{"formula": "Ca6Zn2As2Se5", "sg": "R-3m", "xc": "r²SCAN+rVV10", "atomic volume [A^3/atom]": 24.0}
{"formula": "Ca3Al2Hf2SiO12", "sg": "I-42d, tetragonal", "xc": "HSE06", "computed minimum direct band gap [eV]": 6.43}
{"formula": "NaAc3GeTe3", "sg": "I4_132, cubic", "xc": "r²SCAN+rVV10", "incompressibility [GPa]": 41}
{"formula": "C54-TiSi2 (111)", "case": "slab: large", "xc": "the study of adsorption in BEEF-vdW (on RPBE's structures)", "σ_BEEF-vdW(ΔE_ads(H)) [eV]": 0.06, "σ_BEEF-vdW(ΔE_ads(N)) [eV]": 0.29, "spread of the difference between the H* and N* binding energies across the BEEF-vdW ensemble [eV]": 0.25}
{"formula": "ZnO", "sg": "I-43d", "xc": "HSE06", "net magnetization [μ_B/atom]": 0.00, "expt.": "ZnO (P63mc): saturation moment per atom 0.0045 μB (298 K, defect-induced, 480 nm sputtered oxygen-tuned film; thicker films diamagnetic, SQUID magnetometry)"}
{"formula": "lead titanium oxide (Pb2Ti5O12)", "sg": "P2_1/m, monoclinic", "xc": "r²SCAN+U+rVV10", "crystallographic density Dx [g/cc]": 3.70}
{"formula": "Sb4As2Te2Se", "sg": "P-3m1, trigonal", "xc": "r²SCAN+rVV10", "elastic shear modulus [GPa]": 22, "modulus of elasticity [GPa]": 53}
{"formula": "AuGa", "sg": "P63/mmc", "case": "no spin", "xc": "r2SCAN", "enthalpy of formation [eV/atom]": -0.13}
{"formula": "copper selenide (Cu7Se4)", "sg": "I4_1/amd, tetragonal", "xc": "r2SCAN", "incompressibility [GPa]": 84}
{"formula": "Hg3Sc2S6", "sg": "R-3", "xc": "r²SCAN+rVV10", "elastic shear modulus [GPa]": 13, "modulus of elasticity [GPa]": 37}
{"formula": "S-phase MgCuAl2 (010)", "xc": "r2SCAN", "work function Φ [eV]": 3.60}
{"formula": "ordered Mg2Ta0.5Nb0.5N3", "sg": "C2, monoclinic", "xc": "r2SCAN", "atomic volume [A^3/atom]": 10.4}
{"formula": "Ni10Ir5OsTe32", "sg": "C2/m", "case": "(001) surface", "xc": "the study of adsorption in HSE06 (starting from r²SCAN's structures)", "energy of hydrogen adsorption with the Heyd–Scuseria–Ernzerhof (HSE06) functional [eV]": -0.02, "energy of sulfur adsorption with the Heyd–Scuseria–Ernzerhof (HSE06) functional [eV]": 0.71, "E_ads(H) − E_ads(S) (HSE06) [eV]": -0.73}
{"formula": "YbCo2Si2", "sg": "I4/mmm", "xc": "r2SCAN", "incompressibility [GPa]": 141}
{"formula": "27R-SiC", "sg": "R3m, rhombohedral", "xc": "HSE06", "enthalpy of formation [eV/atom]": -0.28, "expt.": "SiC (phase not stated): formation enthalpy -65.3 kJ/mol (298 K)"}
{"formula": "gold iridium telluride (Au5Ir3Te6)", "sg": "Cmcm, orthorhombic", "xc": "r2SCAN", "net magnetization [μ_B/atom]": 0.00}
{"formula": "osmium iridium boride (Os2Ir7B)", "sg": "P-6m2, hexagonal", "xc": "r2SCAN", "computed bandgap energy [eV]": 0.00}
{"formula": "intermetallic Mn2Pd", "sg": "Immm, orthorhombic", "xc": "r2SCAN", "net magnetization [μ_B/atom]": 0.00}
{"formula": "RbKAgSeCl", "sg": "P6_3mc, hexagonal", "xc": "r²SCAN+rVV10", "atomic volume [A^3/atom]": 29.7}
{"formula": "thallium molybdenum oxide (TlMoO3)", "sg": "Pm-3m, cubic", "case": "(110)-oriented surface", "xc": "r²SCAN+rVV10", "work function Φ [eV]": 4.91}
{"formula": "lanthanum aluminum phosphide (La2AlP3)", "sg": "Pnma, orthorhombic", "xc": "r2SCAN", "crystallographic density Dx [g/cc]": 4.68, "crystal binding energy relative to isolated atoms [eV/atom]": 5.05, "density of states at the Fermi level [per eV per atom]": 0.022}
{"formula": "HeSc7As7", "sg": "R3, rhombohedral", "case": "without spin polarization", "xc": "r2SCAN", "atomic volume [A^3/atom]": 19.7}
{"formula": "Sb3Te4", "sg": "R-3m, rhombohedral", "xc": "r²SCAN+D4", "net magnetization [μ_B/atom]": 0.00}
{"formula": "vaterite-type YBO3", "sg": "C2/c, monoclinic", "xc": "HSE06", "computed minimum direct band gap [eV]": 7.20, "computed Eg^SOC [eV]": 7.19}